Calculated properties

| compound | symmetry | system | theory | remark | result |
|---|---|---|---|---|---|
| 2H-MoS<sub>2</sub> (P63/mmc) with 12.5% of the Mo atoms replaced by Zr (2.3×10²¹ cm⁻³) | - | layered crystal in bulk form, neutral dopant superlattice, r2SCAN+rVV10 cell parameters of the undoped host, SOC excluded | TASK on r2SCAN+rVV10 geometries | the same calculation in HSE06 missed its lab check | Drude optical mass parallel to c for the rigid valence bands of the undoped host with the same number of holes 1.73 m_e; optical effective mass in the plane normal to c of the pure host with the Fermi level rigidly shifted to give the same hole density 0.889 m_e |
| amorphous In-Ga oxide (In:Ga = 2:1) | - | O atom (bonded to 3 In; 3.65 Å from the defect) at an O vacancy (charge +2; the missing O was bonded to 2 In and 1 Ga; nearest metals Ga at 2.0 Å, In at 2.0 Å, In at 2.5 Å, In at 3.4 Å and In at 3.4 Å) | DFT-r2SCAN | such values missed their lab check; a learned potential made the glass | ¹⁷O C_Q 5.59 MHz; electric field gradient asymmetry parameter 0.55 |
| HZO (HfZrO<sub>4</sub>) | Pc | Sc<sub>Hf</sub>-N<sub>O</sub> complex, polar orthorhombic, layer-by-layer Hf/Zr ordering on (001), defect charge +2, O site (nearest neighbors: 2 Hf at 2.04–2.13 Å, 1 Zr at 2.17 Å) | DFT-r2SCAN | - | Bader charge of one O atom 3.0 Å from the defect center -1.32 e; O Bader charge (mean of 3 atoms, 3.2 Å from defect centre) -1.33 e; Bader charge of one Zr atom 3.2 Å from the defect center 2.68 e; Bader charge of one O atom 3.3 Å from the defect center -1.33 e; Bader charge of one O atom 3.4 Å from the defect center -1.34 e; O Bader charge (mean of 2 atoms, 3.5 Å from defect centre) -1.33 e |
| gallium zinc oxide (amorphous, 1 Ga per 2 Zn) | - | Zn atom (bonded to 4 O; 3.54 Å from the defect) at an O vacancy (charge +2; the missing O was bonded to 1 Ga and 2 Zn; nearest metals Zn at 2.0 Å, Ga at 2.0 Å, Zn at 2.2 Å, Ga at 3.2 Å and Zn at 3.2 Å) | DFT-r2SCAN | such values missed their lab check; a learned potential made the glass; includes a lasting rearrangement of the glass; the sign means little, as η is near 1 | ⁶⁷Zn C_Q -27.2 MHz; electric field gradient asymmetry parameter 0.92 |
| Mn_4/MgO(100) (clean surface) | - | lowest-energy structure lying parallel to the surface | r2SCAN+rVV10 | - | minimum Mn-Mn interatomic distance in the cluster 2.60 Å; shortest distance to a surface O atom 2.12 Å; cluster charge by Bader (QTAIM) partitioning -0.06 e; net Hirshfeld spin moment of the cluster 0.0 μ_B; cluster–support adhesion energy, E<sub>adh</sub> (gas-phase cluster fixed in the adsorbed geometry as reference, positive for binding) 3.64 eV |
| indium zinc oxide (amorphous, 1 In per 3 Zn) | - | Zn atom (bonded to 4 O; 3.98 Å from the defect) at interstitial H (charge -1; as H on metal; nearest metals Zn at 1.7 Å, Zn at 1.8 Å, Zn at 2.4 Å, Zn at 3.0 Å and Zn at 3.3 Å) | LAK on r2SCAN geometries | such values missed their lab check; a learned potential made the glass; it may ionize in a larger cell; usually not the lowest form at this charge | ⁶⁷Zn C_Q -25.3 MHz |
| AlN(10-10) fully covered with Al–NH<sub>2</sub> and N–H groups (one adsorbate per top-layer Al or N) | - | band of the N-H stretch of NH bonded to Al and Hf (one mode per cell) at the reacting site after the step N-H* + N-Hf(NH2)3* → (N)2Hf(NH2)2* + NH3 (earlier: HfCl4 binds at N-H and loses Cl as HCl, then NH3 replaces the grafted group's Cl with NH2, releasing HCl (three times)), cell covering 0.9 square nanometres | rev-vdW-DF2 | not checked against measurements; the product may have lower forms | out-of-plane IR intensity per cell 0.1 km/mol |
| β-Si<sub>3</sub>N<sub>4</sub>(0001) functionalized with NH<sub>2</sub> at 6.0/nm² and NH at 6.0/nm² | - | band of the scissor of NH2 bonded to Si (2 modes per cell) at the reacting site after the step N-H* + Mo(NtBu)2(NMe2)2 → N-Mo(NtBu)2(NMe2)* + HNMe2, cell covering 1.5 square nanometres | rev-vdW-DF2 | such values missed their lab check in r2SCAN+rVV10; the product may have lower forms | ω<sub>harm</sub> (intensity-weighted mean) 1484 cm-1 |